MgAg(100) (Pm-3m) on top of SrGa2Te4(010) (Cccm) by r2SCAN+rVV10 with HSE06 band edges (remark: this method failed a lab check: a barrier's change between two metals on one substrate) -> n-type Schottky barrier height -0.02 eV, p-type Schottky barrier height 0.87 eV
Pnma NiGe(001) on I41/a CaZnF4(001) by r2SCAN+rVV10 -> closest atomic contact across the interface 1.88 angstrom, interface dipole Δ 0.37 eV
crystalline NbPt/a-ZrO2 gate stack by r2SCAN with HSE06 band edges (remark: a learned potential made the glass; doubtful) -> p-type Schottky barrier height 3.771 eV
CoAl on 3C-SiC(110) by r2SCAN with HSE06 band edges (remark: this method failed its lab check) -> n-type Schottky barrier height 0.62 eV, p-type Schottky barrier height 1.60 eV
Pt3Sn(111) on CaWO4(001) (scheelite structure) by r2SCAN+rVV10 -> separation between the metal and substrate slabs 2.61 angstrom
SiH on HfNBr by r2SCAN+rVV10 with HSE06 band edges (remark: this method failed a lab check: barrier for holes) -> barrier height for holes going from HfNBr to SiH -1.440 eV
Au(111)/Al2O3(0001) (corundum structure) interface by r2SCAN+rVV10 (remark: this method failed a lab check: a work of adhesion's change between two substrates) -> work of separation W_sep 0.96 J m-2, work of adhesion (lesser of the work of separation and twice the metal surface energy) 0.96 J m-2, Young's contact angle 103 degrees; vs experimental value: Au on Al2O3 (α): work of adhesion 0.53 J/m² (solid metal, hydrogen atmosphere, high temperature, contact angle)
MgGeP2(110) (I-42d)/CuAlSe2(110) (I-42d) interface by r2SCAN+rVV10 -> ideal work of separation 1.54 J m-2, minimum atom–atom separation across the interface 2.22 angstrom, interface dipole Δ -0.24 eV
V2C(111) (Pbcn)/Sr3SiO5(101) (P4/ncc) interface by r2SCAN+rVV10 -> closest atomic contact across the interface 1.78 angstrom, interface dipole Δ 1.36 eV
Pnma Cr3C2(001) on Pm-3m YMg(110) by r2SCAN+rVV10 -> work of separation W_sep 3.28 J m-2, closest atomic contact across the interface 2.51 angstrom, Φ(Cr3C2) − Φ(YMg) 1.03 eV
NbIr(101) (P4/mmm) on top of Ta3N5(110) (Cmcm) by r2SCAN+rVV10 with HSE06 band edges (remark: this method failed a lab check: a barrier's change between two metals on one substrate) -> n-type Schottky barrier height 0.21 eV, p-type Schottky barrier height 2.02 eV
Au(001)/IrO2(100) (rutile structure) interface by r2SCAN+rVV10 -> work of separation W_sep 1.53 J m-2, work of adhesion (lesser of the work of separation and twice the metal surface energy) 1.53 J m-2, Young's contact angle 84 degrees, separation between the metal and substrate slabs 1.68 angstrom